Calculated properties

Compound & Symmetry & System & Functional & Remark & Result \\
\hline
Cu2PSe4 & I-42m & (101) surface, 4.8 Å film & MS-B86bl & doubtful: it includes the strain energy of another functional's geometry & surface energy 0.1 J/m2 \\
Hf4RuRh3 & I4/mmm & (100) surface, 11.3 Å film & DFT (LDA) & doubtful: it includes the strain energy of another functional's geometry & surface energy 2.2 J/m2 \\
monoclinic Cr$_3$CsK$_2$Te$_6$ & #12 & - & DFT-r2SCAN & - & mean distance from Cs to its 12 nearest neighbours 3.902 Å; mean distance from K to its 12 nearest neighbours 3.878 Å \\
trigonal CGa$_6$V$_{10}$ & #162 & Ta on the vanadium site (site 1 of 3), 1 out of 20 & r2SCAN+SOC & - & density of states within about 0.4 eV of the Fermi level 0.683 states/eV per atom \\
tetragonal Ga$_5$Mn$_2$ & #127 & (1 0 0) surface, 8.7 Å slab & SevenNet-l3i5 (machine-learned potential) & - & surface energy 0.7 J/m2 \\
tetragonal Al$_4$InIr$_5$ & #123 & - & DFT-PBEsol & - & density of states within about 0.2 eV of the Fermi level 0.245 states/eV per atom; shear modulus (Hill average) 108.3 GPa; Young's modulus (Hill average) 281.1 GPa; elastic constant C11 398.6 GPa; elastic constant C12 132.2 GPa; elastic constant C13 171.8 GPa \\
monoclinic AlBiCdTe & #8 & - & SevenNet-l3i5 (machine-learned potential) & - & elastic constant C44 8.97 GPa; Poisson's ratio (Hill average) 0.366; longitudinal speed of sound in a polycrystal 2.990 km/s; transverse speed of sound in a polycrystal 1.376 km/s; elastic Debye temperature 141.2 K \\
Nb$_2$PdTe$_6$ & - & Sn on the Nb site in a sheet, 1 out of 6 & DFT-HSE06 & doubtful: it includes the strain energy of another functional's geometry & substitution energy 2.8 eV \\
tetragonal CsKSe & #129 & - & DFT-PBEsol & - & elastic constant C44 6.05 GPa; Poisson's ratio (Hill average) 0.309; longitudinal speed of sound in a polycrystal 2.654 km/s; transverse speed of sound in a polycrystal 1.395 km/s; elastic Debye temperature 137.8 K \\
CoNi5 & Amm2 & - & r2SCAN+rVV10 & - & density of states within about 0.4 eV of the Fermi level 1.257 states/eV per atom; spin polarisation near the Fermi level -76.44 %; largest spin moment on one atom 2.038 μB \\
orthorhombic Al$_2$IrLa & #63 & (1 1 0) surface, 7.8 Å slab & DFT-r2SCAN & - & surface energy 1.5 J/m2 \\
Mg2MnI6 & - & neutral Mg vacancy in a sheet, 36-atom cell & DFT-HSE06 & - & electron affinity 6.3 eV \\
orthorhombic AlAs$_6$In$_7$P$_2$ & #25 & - & DFT (LDA) & - & calculated gap between filled and empty levels 0.088 eV \\
triclinic Al$_3$GaP$_4$S$_{12}$Se$_4$ & #1 & - & DFT-r2SCAN & - & density 2.842 g/cm³; mean distance to the nearest neighbour 2.115 Å; lattice constant a 8.027 Å; lattice constant b 8.848 Å; lattice constant c 9.924 Å; mean distance from Al to its 4 nearest neighbours 2.306 Å \\
orthorhombic BaIr$_2$Sn$_2$ & #67 & Rh on the Ir site (4-fold site), 1 out of 12 & DFT-PBEsol & - & substitution energy -0.5 eV \\
CuAu-type copper indium sulfide & - & Pb on the In site, 1 out of 8 & DFT-r2SCAN & - & lattice constant a 3.972 Å; lattice constant c 5.481 Å; mean distance from the doped site to its 4 nearest neighbours 2.717 Å; change in volume per atom 1.872 % \\